Computed values

Crystal	Symmetry	Case	Functional	Remark	on-site magnetic moment of Mn in the 0 charge state, integrated over the PAW sphere [Bohr magnetons]	on-site magnetic moment of Mn in the -1 charge state, integrated over the PAW sphere [Bohr magnetons]
cubic BAs	F-43m	interstitial Mn	r²SCAN	a lower state may be missing	2.52	1.90